Computed values

non-crystalline InGaZnO4, Ga atom (bonded to 5 O at 1.86 to 2.17 Å), defect-free, quenched sample 8 by DFT-r2SCAN (remark: such values missed their lab check; a learned potential made the glass) => quadrupole coupling C_Q of ⁷¹Ga -21.9 MHz, field-gradient asymmetry η 0.30